Simulation summary

When an ordered monolayer of the phosphonic acid C11H26NO3P (R-PO(OH)2 → RPO3H* + ½ H2, R = 11-aminoundecyl) on bare Cu(111) (3.64 molecules per nm², 1 per cell) is calculated with r2SCAN+rVV10 on rev-vdW-DF2 geometries (remark: not checked against measurements), the reaction energy per molecule (from the uncoated surface and the gas, negative if favourable) is -2.60 eV and the work function of the uncoated surface is 4.95 eV.